First-principles data

r²SCAN gives perovskite PrRuO3 a mean Ru spin magnetic moment including the spin polarization it induces of 1 Bohr magnetons.

r2SCAN+U predicts that CoMnO4 in C2/c has a mean Co spin magnetic moment including the spin polarization it induces of 1 Bohr magnetons and a mean Mn spin magnetic moment including the spin polarization it induces of 3 Bohr magnetons.

r²SCAN predicts that CoCr2Se3S in Cm has a mean Co spin magnetic moment including the spin polarization it induces of 2.7 Bohr magnetons.

r²SCAN predicts that Zr6FeSe2 in P-62m has a mean Fe spin magnetic moment including the spin polarization it induces of 1.17 Bohr magnetons.

r²SCAN gives RbCr3S3 in P63/m a mean Cr spin magnetic moment including the spin polarization it induces of 3.43 Bohr magnetons.

r2SCAN+U gives Li2MnSiO4 in Pc a mean Mn spin magnetic moment including the spin polarization it induces of 5 Bohr magnetons.

r2SCAN+U predicts that La2MnRhO6 in C2/m has a mean Mn spin magnetic moment including the spin polarization it induces of 4 Bohr magnetons.

r2SCAN+U gives LiCa3FeO6 in R-3c a mean Fe spin magnetic moment including the spin polarization it induces of 3 Bohr magnetons.

r²SCAN gives SrPdCr2O8 in P-3 a mean Pd spin magnetic moment including the spin polarization it induces of 2 Bohr magnetons.

r2SCAN+U gives Ba2MnSnO6 in Fm-3m a mean Mn spin magnetic moment including the spin polarization it induces of 3 Bohr magnetons.

r²SCAN gives FeV2Se4 in Cm a mean Fe spin magnetic moment including the spin polarization it induces of 4.01 Bohr magnetons.

r2SCAN+U+rVV10 predicts that Cs3K3MnBr8 in R-3m has a mean Mn spin magnetic moment including the spin polarization it induces of 5 Bohr magnetons.

r²SCAN predicts that Gd2CF2 in P-3m1 has a mean Gd spin magnetic moment including the spin polarization it induces of 7 Bohr magnetons.

r²SCAN predicts that Y2Co2SiC in Immm (remark: With all its spins parallel, the crystal lies 34 meV per spin above this order in r2SCAN, which is far less than in the model. So its spins don't follow the model, and none of these values can be relied on) has a mean Co spin magnetic moment including the spin polarization it induces of 0.70 Bohr magnetons.

r2SCAN+U gives Cs2LiMoF6 in Fm-3m a mean Mo spin magnetic moment including the spin polarization it induces of 3 Bohr magnetons.

r²SCAN gives Hf2VPt in P4/mmm a mean V spin magnetic moment including the spin polarization it induces of 1.94 Bohr magnetons.

r²SCAN gives VCo2Al3 in P4/mmm (remark: With all its spins parallel, the crystal lies 28 meV per spin above this order in r2SCAN, which is far less than in the model. So its spins don't follow the model, and none of these values can be relied on) a mean V spin magnetic moment including the spin polarization it induces of 1.75 Bohr magnetons and a mean Co spin magnetic moment including the spin polarization it induces of 0.53 Bohr magnetons.

r2SCAN+U predicts that BaCoCr2O8 in C2/m has a mean Co spin magnetic moment including the spin polarization it induces of 3 Bohr magnetons.

r2SCAN+U predicts that AgNiF3 in R-3 has a mean Ni spin magnetic moment including the spin polarization it induces of 2 Bohr magnetons.

r²SCAN gives CrPtB in Cmcm a mean Cr spin magnetic moment including the spin polarization it induces of 2.49 Bohr magnetons.

r²SCAN gives Ti2PdCu in Pmmm a mean Ti spin magnetic moment including the spin polarization it induces of 0.88 Bohr magnetons.

r2SCAN+U gives SrNiF5 in P21/c a mean Ni spin magnetic moment including the spin polarization it induces of 1 Bohr magnetons.

r²SCAN predicts that V2MoRh in P4/mmm has a mean V spin magnetic moment including the spin polarization it induces of 0.49 Bohr magnetons.

r²SCAN predicts that Ba3BiRu2O9 in C2/c has a mean Ru spin magnetic moment including the spin polarization it induces of 2.5 Bohr magnetons.

r2SCAN+U gives CaCo(AsO4)(OH) in P212121 a mean Co spin magnetic moment including the spin polarization it induces of 3 Bohr magnetons.

r2SCAN+U gives SrNiCoF6 in P-31c a mean Ni spin magnetic moment including the spin polarization it induces of 2 Bohr magnetons and a mean Co spin magnetic moment including the spin polarization it induces of 3 Bohr magnetons.

r²SCAN predicts that La4CoAg in C2/c has a mean Co spin magnetic moment including the spin polarization it induces of 0.68 Bohr magnetons.

r2SCAN+U predicts that CaLa2MnO6 in R-3 has a mean Mn spin magnetic moment including the spin polarization it induces of 3 Bohr magnetons.

r2SCAN+U+rVV10 gives KMgTiBr6 in Cc a mean Ti spin magnetic moment including the spin polarization it induces of 1 Bohr magnetons.

r²SCAN predicts that Ba2FeO3Br in P4/nmm has a mean Fe spin magnetic moment including the spin polarization it induces of 4.76 Bohr magnetons.

r²SCAN gives Mn2Fe in Cmcm a mean Fe spin magnetic moment including the spin polarization it induces of 2.77 Bohr magnetons.

r2SCAN+U predicts that EuCu2 in Imma has a mean Eu spin magnetic moment including the spin polarization it induces of 7.19 Bohr magnetons.